HSE12 run on (0 1 0) Ag5Cu surface (space group Amm2), film 4.2 angstroms in thickness (remark: doubtful: it includes the strain energy of another functional's geometry) finished: surface formation energy = 0.9 J m-2
HSE06 run on (1 1 0) ScSbSe surface (space group P4/nmm), film 5.4 angstroms in thickness (remark: doubtful: it includes the strain energy of another functional's geometry) finished: surface formation energy = 0.4 J m-2
r²SCAN run on (1 0 0) VNi5 surface (space group Cmmm), film 5.2 angstroms in thickness finished: surface formation energy = 2.8 J m-2
HSE06 run on TiTaW (space group P3m1), (11-20) surface, 6.8 Å film (remark: doubtful: it includes the strain energy of another functional's geometry) finished: surface formation energy = 2.8 J m-2
MACE-MPA-0+D3(BJ) (machine-learned potential) run on (0 1 0) Sr2PbSnO6 surface (space group P21/c), film 5.9 angstroms in thickness finished: surface formation energy = 1.1 J m-2
PET-OMat-S (machine-learned potential) run on (10-10) Ti6GeSi2 surface (space group P-62m), film 11.9 angstroms in thickness finished: surface formation energy = 2.1 J m-2
MACE-MPA-0+D3(BJ) (machine-learned potential) run on (1 1 0) LiCaCoH6 surface (space group F-43m), film 9.4 angstroms in thickness finished: surface formation energy = 0.9 J m-2
r²SCAN run on (1 0 0) CsRbBr2F2 surface (space group I4mm), film 6.2 angstroms in thickness finished: surface formation energy = 0.3 J m-2